First-principles data

| compound | system | functional | remark | transition level above valence band of amorphous InGaZn4O7 (0/-1) [eV] | transition level above valence band of amorphous InGaZn4O7 (-1/-2) [eV] |
|---|---|---|---|---|---|
| O interstitial near the amorphous HfO<sub>2</sub>/amorphous InGaZn<sub>4</sub>O<sub>7</sub> interface | 0.5 Å into the amorphous InGaZn4O7 from interface 1, bonded to 1 Ga + 1 In + 2 Zn at charge 0, bonded to 1 Ga + 1 In + 2 Zn at charge -2 | TASK | one site in one model; a metastable level in HSE06; the glass itself may hold the carrier; includes a wider rearrangement of the stack; the defect moves or rebonds away from this site; the same calculation in HSE06 missed its lab check | 0.93 | 0.80 |